{"formula": "NaBa4Re3O12", "sg": "Im-3m, no. 229", "xc": "DFT-r2SCAN", "calculated bandgap [eV]": 0.63}
{"formula": "Ca2YMg5", "sg": "I4/mmm, no. 139", "xc": "DFT-r2SCAN", "calculated bandgap [eV]": 0.00}
{"formula": "SrAg3F6", "sg": "Cmmm", "xc": "DFT-r2SCAN", "calculated bandgap [eV]": 0.39}
{"formula": "Sr3CrP3", "sg": "Cmce, no. 64", "xc": "DFT-HSE06", "calculated bandgap [eV]": 0.55}
{"formula": "NiHfTe", "sg": "Cmcm, no. 63", "xc": "r2SCAN+rVV10", "calculated bandgap [eV]": 0.00}
{"formula": "K2TlMoF6", "sg": "P21/c", "xc": "DFT-HSE06", "calculated bandgap [eV]": 3.71}
{"formula": "Y2Fe7B3", "sg": "P6/mmm", "xc": "DFT-r2SCAN", "calculated bandgap [eV]": 0.00}
{"formula": "Ag3ReBr8", "sg": "C222, no. 21", "xc": "DFT-HSE06", "calculated bandgap [eV]": 0.00}
{"formula": "CsLaIn2Br6", "sg": "R3, no. 146", "xc": "r2SCAN+rVV10", "calculated bandgap [eV]": 3.11}
{"formula": "Cs2TlCl3", "sg": "R-3c, no. 167", "xc": "r2SCAN+rVV10", "calculated bandgap [eV]": 3.94}
{"formula": "HfTi2C3", "sg": "P-3m1, no. 164", "xc": "DFT-HSE06", "calculated bandgap [eV]": 0.00}
{"formula": "PdPtAuIn", "sg": "Pmmm, no. 47", "xc": "DFT-HSE06", "calculated bandgap [eV]": 0.00}